Calculated properties

| compound | symmetry | method | DFT-r2SCAN HCOO adsorption energy [eV] |
|---|---|---|---|
| Ag2CsTe2(011) slab | #2 | r²SCAN | -1.16 |